DFT results

S_1 on Mo(110) by RPBE (remark: the same calculation in r2SCAN+rVV10 missed its lab check on barriers) → hopping diffusion barrier in the easiest direction 0.596 eV